Crystal  Symmetry  System  Theory  Result
Pt4Pd4Bi  I4/mmm  (100) surface, 16.9 Å film  r²SCAN  vacuum work function 4.8 eV
O6Sb2U  C2/m, no. 12  2D form, 1 layer  PET-MAD-S 1.6+D3(BJ) (machine-learned potential)  cleaving energy 0.5 J/m²